Calculated properties

crystal; symmetry; case; theory; result
Sn3GeS7Se; P3m1; -; PET-OMAD-S+D3(BJ) (machine-learned potential); "stiffness matrix element C44 15.76 GPa; maximum zone-centre phonon frequency ω_max of the modelled cell 363.6 cm-1; energy of mixing ΔE_mix (reference states: Sn4S7Se and Ge4S7Se, both in space group P3m1) 23.26 meV atom⁻¹"
PtSSe3Sn; Pm, No. 6; Al on the Sn site (Al_Sn), 25% Al; r²SCAN+D3(BJ); "cell length a 5.499 angstrom; unit-cell edge length b 3.726 angstrom; lattice constant c 6.410 angstrom; mean dopant–neighbour distance over the 6 closest atoms 2.533 angstrom; ΔV_atom/V_atom -4.065 %"
In3GaN4; P3m1; neutral In vacancy (site 1 of 6), 48-atom cell, from the pure elements; PBEsol; formation energy 6.35 eV
arsenic triiodide (AsI3); R-3, No. 148; -; PET-OMAD-S+D3(BJ) (machine-learned potential); bulk modulus 21 GPa